DFT results

crystal & symmetry & system & theory & remark & isotropic ¹¹⁹Sn hyperfine coupling a [MHz] & axial ¹¹⁹Sn hyperfine coupling b (A∥ = a + 2b) [MHz] \\
\hline
α-quartz SiO2 & P3221 & Sn on Si's site next to a vacancy of O, charge -1, spin 1/2, about C1 symmetry, nucleus: Sn with 3 O at 2.02 to 2.04 Å, part of the defect and with the most spin & r2SCAN on HSE06 geometries & the isotropic part lacks core polarization & -8244 & -215 \\
rutile SnO₂ & P4₂/mnm, no. 136 & V(Sn), charge -2, spin 1, about Ci symmetry, nucleus: Sn with 6 O at 2.06 to 2.08 Å, 3.57 Å from the atom with the most spin, mean of 2 alike & r2SCAN on HSE06 geometries & this charge is never the stable one; the isotropic part lacks core polarization & 17.6 & -0.50 \\